1T-NbTe2 (P-3m1), Bi substituting for Te, 25% Bi by r²SCAN -> density of states within about 0.4 eV of the Fermi level 0.638 states/eV per atom
C15 ScAl2 (Fd-3m), Ge substituting for Al, 1 in 16 by PBEsol -> density of states within about 0.4 eV of the Fermi level 0.512 states/eV per atom
AgAl$_2$V (P4/mmm), Al$_{Ag}^{0}$ defect, 32 atoms/cell by r²SCAN -> density of states within about 0.4 eV of the Fermi level 0.509 states/eV per atom
CCr$_5$Ge$_3$ (P6$_3$/mcm) by HSE12 -> density of states within about 0.4 eV of the Fermi level 0.196 states/eV per atom, spin polarisation near the Fermi level 16.89 %, largest spin moment on one atom 3.644 μB